Simulation summary

* diamond cubic Si (#227), Mn interstitial (Mn_{i}), charge +1, spin 2, about C3v symmetry, nucleus: Si with 4 Si at 2.35 to 2.43 Å and 1 Mn at 2.78 Å, 2.78 Å from the atom with the most spin, mean of 3 alike: HSE06 (remark: the isotropic part lacks core polarization) ²⁹Si HFC Axx (principal value of smallest magnitude) -1.80 MHz, median-magnitude eigenvalue of A(²⁹Si) -2.58 MHz, ²⁹Si principal hyperfine coupling constant of largest magnitude -3.63 MHz